First-principles data

Within GGA-PBEsol, Nb_6 cluster on the clean Ta-terminated θ-TaN(0001) surface (lowest-energy geometry found, no chemical reaction with the support) (remark: the same calculation in r2SCAN+rVV10 missed its lab check; a larger cell may hold a lower, longer shape) is found to have an E_b/n relative to isolated adatoms (positive = attractive) of 0.75 eV, a dissociation energy for loss of one atom as an isolated adatom of 0.94 eV, a ΔE per atom relative to bulk metal of 0.35 eV, an energy required to break up into separate 4- and 2-atom clusters on the surface of 0.56 eV and an energy required to break up into separate 3- and 3-atom clusters on the surface of 0.88 eV. A Ga atom (bonded to 4 O; 3.56 Å from the defect) at an O vacancy with one H 2.4 Å away (charge -1; as H on metal; the missing O was bonded to 1 Ga and 2 Zn; the metals nearest to the vacant site are Zn at 1.5 Å, Ga at 1.6 Å, Zn at 1.6 Å, Zn at 3.5 Å and Ga at 3.6 Å) in a-InGaZnO₄ at a low density of 5.24 g/cm³ was studied in r2SCAN meta-GGA (remark: not checked against measurements; a learned potential made the glass; metals trap two of the electrons, and in HSE06 such forms are almost never as stable as charge +1; without the cell's charged background, about 0.2 eV higher per unit of positive charge; with the core hole its sign may differ), where its initial-state Ga 1s binding energy relative to the average for gallium in the defect-free film equals -0.23 eV and its defect-induced initial-state shift in the Ga 1s binding energy of the same atom equals -0.06 eV. Within ωB97X-D3(BJ), the transition structure for forming W(CH₂)(CH₃)₅ and NH₃ from W(CH₃)₆ and NH₂ by gas-phase abstraction (doublet reaction channel) is found to have a r(C–H) for the bond being broken of 1.28 Å, a MBO(C–H) for the breaking bond of 0.59, a distance between the N and H atoms of the bond being made of 1.34 Å and a Mayer's bond order for the nascent nitrogen-hydrogen bond of 0.47. Within RPBE//r²SCAN+rVV10, amorphous Si2N2O with 1.7 NH2, 3.4 OH and 3.4 NH per nm², after replacing 3.4 OH per nm² by Br (periodic surface cell, 1.18 nm² in area) (remark: one patch of a glass that a learned potential made; the starting surface has a lower form) is found to have a vacuum level offset between the modified and unmodified surfaces (modified minus unmodified), referenced to the bulk-like region of the slab of 0.24 eV.